Computed values

[rSCAN] BaCdO2 (space group P3121, #152): conduction-band effective mass = 0.41 m_0
[r2SCAN+D4] Al3PO7 (space group R3m, #160): conduction-band effective mass = 0.44 m_0
[r2SCAN+rVV10] Zr2TiS5Se (space group Cm) (remark: doubtful): conduction-band effective mass = 0.73 m_0
[LDA] Cd3ZnSe4 (space group Cm, #8): conduction-band effective mass = 0.05 m_0
[r2SCAN] CaZn3Te4 (space group P-4m2, #115): conduction-band effective mass = 0.15 m_0
[HSE12s] Cs2RbInF4 (space group P2/m, #10): conduction-band effective mass = 0.61 m_0
[PBEsol] NaLiBe2Sb2 (space group P-3m1, #164): conduction-band effective mass = 0.35 m_0
[optB88-vdW] Au4S4IBr3 (space group P1, #1): conduction-band effective mass = 0.58 m_0